formula & symmetry & system & functional & surface energy per unit area [J/m^2] \\
\hline
BaSnS3(001) & Pnma & film 21.8 angstroms in thickness & DFT (r2SCAN) & 0.6 \\